Computed values

At the r²SCAN ΔSCF on r²SCAN+rVV10 geometries level, an O atom (in C7H12HfNO2; bonded to O and Hf) of the adsorbed product of the step O-Hf(C5H5)(NMe2)2* + H2O2 → O-Hf(C5H5)(NMe2)(OOH)* + HNMe2 (earlier: HfCp(NMe2)3 binds at O-H and loses NMe2 as HNMe2) on SiO₂(101) (α-cristobalite, single SiOH: 4.9 nm⁻²) (surface coverage 0.61 nm⁻²) (remark: not checked against measurements; the product may have lower forms; less sure, as electrons probably drifted into a level that the hole pulls down) shows a shift in oxygen 1s binding energy from that of oxygen bonded to hydrogen and oxygen in H₂O₂ vapor of -3.03 eV and a final-state (screening) part of the O 1s shift (relative to O bonded to H and O in gaseous H2O2) of -2.65 eV.